At the r2SCAN level, VF2 in Pnma shows a G of 23 GPa and a Young's modulus of 59 GPa. At the r2SCAN level, Sc₃Ti₃C₅ (scandium titanium carbide) in #8 (remark: the magnetic order is undecided) shows a largest atomic magnetic moment of 0.06 μB, a spontaneous magnetization of 0.08 T and an absolute spin polarisation at the Fermi level of 71 %. According to r2SCAN+rVV10, a (213̄0)-oriented surface of Na₃As (sodium arsenide) in #194 has a γ_surf of 0.52 J m⁻². At the r2SCAN+rVV10 level, LaGa₃Te₆ (lanthanum gallium telluride) in #15 shows a G of 19 GPa and a Young's modulus of 47 GPa. According to BEEF-vdW, interstitial H in KW7N12 in P-31m (remark: in a cell of 20 atoms) has a single-atom hydrogen binding energy in the host of 1.30 eV and a volume change on inserting one H atom of 0.2 Å^3. According to r2SCAN, MgPt3ZnB in P213 has a total magnetic moment per atom of 0.00 Bohr magnetons per atom. At the r2SCAN level, a (211)-oriented surface of KWO₃ (potassium tungsten oxide) in #201 (remark: perhaps lowered by a distortion) shows a γ_surf of 0.80 J m⁻². According to r2SCAN+D4, HAsO₃ in #15 has a G of 41 GPa and a Young's modulus of 105 GPa. According to r2SCAN, Ca3GeSe2S2 in Cc has a calculated bandgap energy of 1.36 eV. According to r2SCAN+rVV10, Cs₂SiP₂ in #72 has a total magnetic moment per atom of 0.00 Bohr magnetons per atom. According to r2SCAN, cubic Ag₃PO₄ (110) has an E_ads(H) on an anion of -0.06 eV. According to r2SCAN, a (111)-oriented surface of Co₇Pt₂₄Si (cobalt platinum silicide) in #221 (slab: large) has an adsorption energy of H₂O calculated with the r²SCAN functional of -0.61 eV, an adsorption energy of NH₃ calculated with the r²SCAN functional of -1.00 eV and a r2SCAN adsorption energy difference (H₂O minus NH₃) of 0.38 eV.